Computed values

formula & space group & functional & electron density of states mass [m_e] & effective density of conduction states at 300 K [per cm³] & distance to the next conduction band [eV] & hole mass [m_e] & hole density of states mass [m_e] & effective density of valence states at 300 K [per cm³] \\
\hline
C2H2N4O3 & P21/c & r2SCAN+rVV10 & 9.3 & 7.1e+20 & 0.00 & 10 & 13 & 1.2e+21 \\